DFT results

Within transition-state theory on optB88-vdW//r2SCAN+rVV10, the reaction C6H6 → C6H5* + H* (by C-H scission, on the surface's metal atoms) on bare (100) face of TiN (1.16 nm² slab cell, gas phase at 10 Pa) (remark: r2SCAN+rVV10 missed its lab check on sticking probabilities; its electronic state is in doubt) is found to have an Arrhenius activation energy referenced to the adsorbed state at 250 °C of 1.76 eV, a log10(k/s⁻¹) from the adsorbed state at 250 °C of -3.9, a lg(k_rev/s⁻¹), T = 250 °C of 6.4 and a log10 of the fraction of impinging molecules that react at 250 °C of -12.7. The reaction O-H* + HfCp2Me2 → O-Hf(C5H5)2Me* + CH4 (HfCp2Me2 = bis(cyclopentadienyl)dimethylhafnium) at a full inhibitor layer of bis(dimethylamino)dimethylsilane (bound by SiMe2(NMe2)2 + H* → SiC4H12N* + C2H7N; 2.1 per nm²) on a-SiO2 with a surface OH coverage of 4.1 per nm² (1.45 nm² slab cell, gas phase at 10 Pa) was studied in transition-state theory on optB88-vdW//r2SCAN+rVV10 (remark: not checked against measurements; one patch of a glass that a learned potential made; the slab has a lower form; with estimated vibrations), where its Arrhenius activation energy referenced to the adsorbed state at 250 °C equals 1.60 eV, its log10(k/s⁻¹) from the adsorbed state at 250 °C equals -4.0, its lg(k_rev/s⁻¹), T = 250 °C equals -6.4 and its log10 of the fraction of impinging molecules that react at 250 °C equals -11.9. Within transition-state theory on r2SCAN+rVV10, the reaction O-H* + MoO2Cl2 → O-MoO2Cl* + HCl at a full inhibitor layer of bis(dimethylamino)dimethylsilane (bound by SiMe2(NMe2)2 + H* → SiC4H12N* + C2H7N; 2.0 per nm²) on β-Si3N4(0001) with mixed OH/NH termination (6.0 and 6.0 groups per nm², respectively) (1.50 nm² slab cell, gas phase at 10 Pa) (remark: not checked against measurements; an unconfirmed saddle; the slab has a lower form; with estimated vibrations) is found to have an Arrhenius activation energy referenced to the adsorbed state at 400 °C of 1.66 eV, a log10 of the prefactor of the reaction from the adsorbed state in s⁻¹ at 400 °C of 13.2, a log10(k/s⁻¹) from the adsorbed state at 400 °C of 0.8, a lg(k_rev/s⁻¹), T = 400 °C of 7.9 and a log10 of the fraction of impinging molecules that react at 400 °C of -12.9. The reaction phenol → OPh* + H* (by O-H scission) on bare copper(111) (0.88 nm² slab cell, gas phase at 10 Pa) was studied in transition-state theory on r2SCAN+rVV10 (remark: this method missed its lab check on sticking probabilities), where its Arrhenius activation energy referenced to the adsorbed state at 250 °C equals 0.53 eV, its log10 of the prefactor of the reaction from the adsorbed state in s⁻¹ at 250 °C equals 12.1, its log10(k/s⁻¹) from the adsorbed state at 250 °C equals 6.9, its lg(k_rev/s⁻¹), T = 250 °C equals 4.9 and its log10 of the fraction of impinging molecules that react at 250 °C equals -1.1. Within transition-state theory on HSE06-D3(BJ)//r2SCAN+rVV10, the reaction O-H* + Hf(NMe2)4 → O-Hf(NMe2)3* + HNMe2 (Hf(NMe2)4 = tetrakis(dimethylamido)hafnium) at a full inhibitor layer of butylamine (bound by BuNH2 + OH* → C4H10N* + H2O; 4.2 per nm²), less one molecule per cell, on a-HfO2 with a surface OH coverage of 6.7 per nm² (1.19 nm² slab cell, gas phase at 10 Pa) (remark: not checked against measurements; from a constrained structure, not a true saddle; one patch of a glass that a learned potential made; the top may be a constrained point on the way into the layer; with estimated vibrations) is found to have an Arrhenius activation energy referenced to the adsorbed state at 250 °C of 0.66 eV, a log10(k/s⁻¹) from the adsorbed state at 250 °C of 1.1 and a log10 of the fraction of impinging molecules that react at 250 °C of -10.3. The reaction Ta(NMe2)5 → Ta(NMe2)4* + NMe2* (Ta(NMe2)5 = pentakis(dimethylamido)tantalum) at a full inhibitor layer of aniline (bound by aniline → C6H6N* + ½ H2; 2.0 per nm²), less one molecule per cell, on bare tungsten(110) (1.48 nm² slab cell, gas phase at 10 Pa) was studied in transition-state theory on optB88-vdW//r2SCAN+rVV10 (remark: not checked against measurements; a lower path may exist; with estimated vibrations), where its Arrhenius activation energy referenced to the adsorbed state at 250 °C equals 0.84 eV, its log10(k/s⁻¹) from the adsorbed state at 250 °C equals 1.5 and its log10(r_fwd / s⁻¹) per site at 250 °C, reverse reaction neglected equals -2.4. Within transition-state theory on r2SCAN+rVV10, the reaction O-H* + MoO2Cl2 → O-MoO2Cl* + HCl at a full inhibitor layer of aniline (bound by aniline + OH* → C6H6N* + H2O; 4.5 per nm²), less one molecule per cell, on a-Al2O3 with a surface OH coverage of 7.2 per nm² (1.11 nm² slab cell, gas phase at 10 Pa) (remark: not checked against measurements; from a constrained structure, not a true saddle; one patch of a glass that a learned potential made; the slab has a lower form; with estimated vibrations) is found to have an Arrhenius activation energy referenced to the adsorbed state at 400 °C of 0.63 eV, a log10 of the prefactor of the reaction from the adsorbed state in s⁻¹ at 400 °C of 13.2, a log10(k/s⁻¹) from the adsorbed state at 400 °C of 8.5 and a log10 of the fraction of impinging molecules that react at 400 °C of -5.1. The reaction O-H* + Ru(tmm)(CO)3 → O-Ru(CO)3(tmm·H)* (Ru(tmm)(CO)3 = tricarbonyl(trimethylenemethane)ruthenium) on amorphous Ta2O5 with 4.7 OH per nm² (1.27 nm² cell, gas at 10 Pa) was studied in transition-state theory on r2SCAN+rVV10 (remark: this method missed its lab check on sticking probabilities; a lower path may exist; one patch of a glass that a learned potential made; the slab has a lower form), where its Arrhenius activation energy referenced to the adsorbed state at 250 °C equals 1.10 eV, its log10 of the prefactor of the reaction from the adsorbed state in s⁻¹ at 250 °C equals 12.9, its log10(k/s⁻¹) from the adsorbed state at 250 °C equals 2.3, its lg(k_rev/s⁻¹), T = 250 °C equals 3.5 and its log10(r_fwd / s⁻¹) per site at 250 °C, reverse reaction neglected equals -2.8.